Crystal	Symmetry	System	Method	Result
A-type lanthanum oxide	-	point defect Ru_La	r²SCAN	distance from the Ru atom to its nearest neighbour, O (charge +5) 1.90 Å; displacement of the Ru atom from the lattice site (charge +5) 0.50 Å; distance from the Ru atom to its nearest neighbour, O (charge +3) 1.77 Å; displacement of the Ru atom from the lattice site (charge +3) 0.45 Å; distance from the Ru atom to its nearest neighbour, O (charge +2) 2.00 Å; displacement of the Ru atom from the lattice site (charge +2) 0.26 Å
ferroelectric LiNbO3	R3c	Ru on Nb's site	HSE	distance from the Ru atom to its nearest neighbour, O (charge +3) 1.72 Å; displacement of the Ru atom from the lattice site (charge +3) 0.15 Å; distance from the Ru atom to its nearest neighbour, O (charge +2) 1.71 Å; displacement of the Ru atom from the lattice site (charge +2) 0.10 Å; distance from the Ru atom to its nearest neighbour, O (charge +1) 1.76 Å; displacement of the Ru atom from the lattice site (charge +1) 0.07 Å
C-type yttrium oxide	-	point defect Ru_Y, Wyckoff 8a site, 6-fold coordinated by O, mean neighbour distance 2.28 Å	DD-RSH-CAM	distance from the Ru atom to its nearest neighbour, O (charge +4) 1.86 Å; displacement of the Ru atom from the lattice site (charge +4) 0.25 Å; distance from the Ru atom to its nearest neighbour, O (charge +3) 1.86 Å; displacement of the Ru atom from the lattice site (charge +3) 0.14 Å; distance from the Ru atom to its nearest neighbour, O (charge +2) 1.97 Å; displacement of the Ru atom from the lattice site (charge +2) 0.00 Å